Computed values

r²SCAN gives orthorhombic Rb<sub>4</sub>AuI<sub>2</sub>Cl (space group Cmmm, #65) an energy relative to the P2/m ordering of 16.54 meV atom⁻¹.
r²SCAN gives rhombohedral perovskite LaCuO<sub>3</sub> (-0.5% biaxial strain in the (0001) plane) an a of 5.469 Å, a c lattice constant of 13.22 Å, a density of 7.288 g/cm^3, a mean nearest-neighbor separation of 2.048 Å, a shortest Cu nearest-neighbour distance of 1.943 Å and a longest Cu bond length in the first coordination shell of 1.943 Å. When unstrained LaCuO3 (trigonal, R-3c) is measured, a = 5.499, c = 13.217 Å.
GGA-PBEsol predicts that cubic HfNi<sub>4</sub>Li (space group F-43m, #216) has a mean density of states in a window of roughly ±0.2 eV centred on E<sub>F</sub> of 0.862 states/eV per atom, a G<sub>VRH</sub> of 82.05 GPa, a Hill Young's modulus E<sub>H</sub> of 212.0 GPa, a c<sub>11</sub> of 257.1 GPa, a c<sub>12</sub> of 126.5 GPa and a c<sub>44</sub> of 95.58 GPa.
HSE predicts that tetragonal carbon dioxide (space group P4<sub>2</sub>/mnm, #136) has a calculated E<sub>gap</sub> of 8.43 eV.